Simulation summary

compound  space group  case  theory  remark  result  measured
Tl2InBiBr6  R3  -  WC  -  computed widest DOS gap near the Fermi level EF 1.325 eV; computed energy gap between occupied and unoccupied states 1.325 eV  -
Ga7P6As  R3m  neutral phosphorus on the gallium site (site 2 of 7), 42-atom cell  HISS  -  computed widest DOS gap near the Fermi level EF 0.813 eV; computed energy gap between occupied and unoccupied states 0.487 eV  -
HfZrN2O  I4mm  neutral oxygen vacancy defect, 25-atom cell  r2SCAN+D3(BJ)  -  computed widest DOS gap near the Fermi level EF 1.169 eV; computed energy gap between occupied and unoccupied states 0.878 eV  -
MgAl4O7  C2/c  -  HSE12  -  computed widest DOS gap near the Fermi level EF 6.695 eV; computed energy gap between occupied and unoccupied states 6.695 eV  -
ZrSnSe4  Cmc2_1  bromine incorporated on the selenium sublattice (site 4 of 4), 1 in 24  HSE06+D3(BJ)  -  computed widest DOS gap near the Fermi level EF 0.859 eV; computed energy gap between occupied and unoccupied states 0.000 eV  -
Ba5Cr5O14  P-3m1  -  HSE06  not the ground state; doubtful  computed widest DOS gap near the Fermi level EF 1.785 eV  -
Zn4S2SeTe  P-4m2  arsenic incorporated on the sulfur sublattice, 1 in 8  PBEsol  -  computed widest DOS gap near the Fermi level EF 0.948 eV; computed energy gap between occupied and unoccupied states 0.000 eV  -
NiTeO2  P1  gold incorporated on the nickel sublattice (4-fold site), 1 in 8  TASK  -  computed widest DOS gap near the Fermi level EF 0.274 eV; computed energy gap between occupied and unoccupied states 0.274 eV  -
ordered Hf0.5Zr0.5O2  I4_1md  tantalum incorporated on the hafnium sublattice, 1 in 4  HSE06  -  computed widest DOS gap near the Fermi level EF 4.132 eV; computed energy gap between occupied and unoccupied states 1.217 eV; M_tot per cell 1 μB  -
RbTlIn2Cl4  P2/m  cesium incorporated on the rubidium sublattice, 1 in 4  RS-DDH  -  computed widest DOS gap near the Fermi level EF 3.812 eV; computed energy gap between occupied and unoccupied states 3.812 eV  -
AgCd2GaS2Se2  Cm  -  DSH  -  computed widest DOS gap near the Fermi level EF 1.324 eV; computed energy gap between occupied and unoccupied states 1.324 eV  -
zinc-blende ZnTe  -  phosphorus incorporated on the zinc sublattice, 1 in 16  LDA  -  computed widest DOS gap near the Fermi level EF 1.117 eV; computed energy gap between occupied and unoccupied states 0.000 eV  undoped ZnTe (F-43m): band gap = 2.26 eV (298 K)